Task: estimate the LAK on r²SCAN geometries result for a Ga atom (bonded to 3 O and 1 H; to 4 O without the defect; 1.80 Å from the defect) at an O vacancy holding one H (charge +1; as H on metal; the missing O was bonded to 2 Ga and 1 Zn; nearest metals Ga at 1.8 Å, Ga at 1.9 Å, Zn at 2.6 Å, Zn at 3.0 Å and Zn at 3.2 Å) in amorphous InGaZnO4 of low density (5.24 g/cm³) (remark: such values missed their lab check; a learned potential made the glass).
Answer: ⁷¹Ga QCC (C_Q) 34.2 MHz